DFT results

| crystal | system | functional | remark | ⟨d⟩ of the stretching bonds [angstrom] |
|---|---|---|---|---|
| a-SiO₂ (4.1 OH/nm²) | band of the antisymmetric C-H stretch of CH2 bonded to C and N (mixed with the symmetric C-H stretch of CH3 bonded to C; the higher in wavenumber of 2 such; one mode per cell) at the reacting site before the step (O)2Hf(NEtMe)2* + H2O → (O)2Hf(NEtMe)(OH)* + HNEtMe (earlier: Hf(NEtMe)4 binds at O-H and loses NEtMe as HNEtMe, then the grafted group loses NEtMe as HNEtMe to another O-H), computational cell 1.5 nm² in area | PBEsol | one small patch, and a learned potential made the glass | 1.110 |